{"compound": "Ir(CH2CHCHCH2)(a) → Ir(a) + CH2CHCHCH2(a) on the (211) face of iridium", "method": "harmonic transition-state theory on optB88-vdW//rev-vdW-DF2", "remark": "the same calculation in rev-vdW-DF2 missed its lab check on barriers; the barrier may be too low, as DFT didn't follow the whole path; the saddle is mainly another motion than the bond's breaking", "log10 of the forward rate constant in s⁻¹ at 200 °C": 2.9, "log10 of the forward rate constant in s⁻¹ at 300 °C": 4.5, "log10 of the forward rate constant in s⁻¹ at 400 °C": 5.7, "log10 of the backward rate constant in site⁻¹ s⁻¹ at 300 °C and unit coverages": 4.1}
{"compound": "Si", "system": "nitrogen–vacancy pair (N_Si–V_Si), charge 0, spin 1/2, about Cs symmetry, nucleus: Si with 4 Si at 2.36 Å, 3.8 Å from the atom with the most spin", "method": "HSE", "remark": "the isotropic part lacks core polarization", "isotropic hyperfine constant a(²⁹Si) [MHz]": -26.9, "b(²⁹Si) (A∥ = a + 2b) [MHz]": -4.71}
{"compound": "gaseous MoHF3⁺", "system": "doublet, cation of: trifluorohydridomolybdenum", "method": "ωB97X-D3(BJ)", "Hirshfeld charge on Mo [e]": 1.25, "Hirshfeld charge on H [e]": 0.02, "lowest F Hirshfeld atomic charge [e]": -0.11, "highest q_Hirshfeld among the F atoms [e]": -0.08, "Mo Hirshfeld spin population": 0.84, "H Hirshfeld spin population": 0.01}
{"compound": "C54-TiSi2(111), Si-terminated: cyclo[CH(SiCl3)CHCHCHCH]* → cyclo[CH(SiCl2)CHCHCHCH]* + Cl*", "method": "harmonic transition-state theory on r2SCAN+rVV10//rev-vdW-DF2", "remark": "the same calculation in rev-vdW-DF2 missed its lab check on barriers", "log10 of the forward rate constant in s⁻¹ at 200 °C": 2.2, "log10 of the forward rate constant in s⁻¹ at 300 °C": 4.4, "log10 of the forward rate constant in s⁻¹ at 400 °C": 5.9, "log10 of the backward rate constant in site⁻¹ s⁻¹ at 300 °C and unit coverages": 0.0, "log10 of the reactive sticking coefficient at 300 °C": -8.1}
{"compound": "polar orthorhombic (Pca21) ZrO2 with Sn on 6.25% of the cation sites and uncompensated vacancies on 1.56% of the O sites", "system": "stress-free, one quasi-random Zr30Sn2O63 cell, single domain, axis 1 the long one and 3 along the polarization as counted from fluorite", "method": "r²SCAN", "remark": "not checked against measurements", "C44 [GPa]": 80, "C55 [GPa]": 71, "C66 [GPa]": 107}
{"compound": "bare TiN(100) slab", "system": "reaction RuO4 → RuO3* + O* at a full inhibitor layer of trimethoxy(phenyl)silane (bound by SiPh(OMe)3 → SiC8H11O2* + CH3O*; 1.1 per nm²), less one molecule per cell,, simulation cell cross-section 1.78 nm²", "method": "optB88-vdW//r2SCAN+rVV10", "remark": "not checked against measurements; an unconfirmed saddle; other bonds change too", "E_TS − E(separated reactants) [eV]": -6.55, "shift of the transition-state energy by the inhibitor, inhibited less uninhibited surface, each at its best site [eV]": -0.48}
{"compound": "the reaction Al(iPr-amd)I2* → Al(iPr-amd)I* + I* on Al-terminated θ-CuAl2(001)", "system": "iPr-amd: N,N'-diisopropylacetamidinate", "method": "harmonic transition-state theory on r2SCAN+rVV10//rev-vdW-DF2", "remark": "the same calculation in rev-vdW-DF2 missed its lab check on barriers", "log10 of the forward rate constant in s⁻¹ at 200 °C": 11.1, "log10 of the forward rate constant in s⁻¹ at 300 °C": 11.4, "log10 of the forward rate constant in s⁻¹ at 400 °C": 11.6, "log10 of the backward rate constant in site⁻¹ s⁻¹ at 300 °C and unit coverages": 9.2, "log10 of the reactive sticking coefficient at 300 °C": 0.0}
{"compound": "gas-phase dissociation SeMeCl⁺ → SeCl + CH3⁺", "method": "ωB97M-V//ωB97X-D3(BJ)", "remark": "not checked against measurements", "0 K dissociation energy [eV]": 3.56}
{"compound": "gaseous Fe(chd)(CO)2", "system": "name: dicarbonyl(1,3-cyclohexadiene)iron", "method": "binary-encounter-Bethe (BEB) theory on Hartree-Fock orbitals with an ωB97M-V threshold", "remark": "not checked against measurements; its ionization threshold is unsure; Hartree-Fock's electronic state may differ from DFT's; a ground state's spin is unsure", "maximum total ionisation cross section by electron impact [Å²]": 21.5, "energy of the electron-impact ionisation cross-section maximum [eV]": 87}
{"compound": "amorphous In-Zn-O with In:Zn = 1:2", "system": "In atom (bonded to 6 O; 3.66 Å from the defect) at an O vacancy holding one H (charge +1; as H on metal; the missing O was bonded to 2 In and 2 Zn; nearest metals Zn at 1.9 Å, In at 2.1 Å, In at 2.3 Å, Zn at 2.9 Å and Zn at 3.5 Å)", "method": "HSE06 on r2SCAN geometries", "remark": "such values missed their lab check, which had only other elements; a learned potential made the glass", "¹¹⁵In NQCC (C_Q) [MHz]": 294}
{"compound": "a-SiO2 with an OH site density of 4.1 sites/nm²", "system": "reaction butanal → C4H8O* (in which the surface's O-Si bond parts), simulation cell cross-section 1.45 nm²", "method": "r2SCAN+rVV10", "remark": "one patch of a glass that a learned potential made; the slab has a lower form", "C–O separation at the saddle point for the bond that forms [Å]": 1.87, "O–Si separation at the saddle point for the bond that forms [Å]": 1.84, "O–Si separation at the saddle point for the bond that breaks [Å]": 1.91, "minimum possible magnitude of the transition state's imaginary frequency [cm-1]": 203}
{"compound": "zinc-blende GeSi", "space_group": "F-43m", "system": "Pd on Ge's site", "method": "DD-RSH-CAM", "remark": "unreliable, as a larger cell changes the relaxation energy greatly", "mean energy of the phonons coupled to hole capture by a centre of charge -1 [meV]": 33}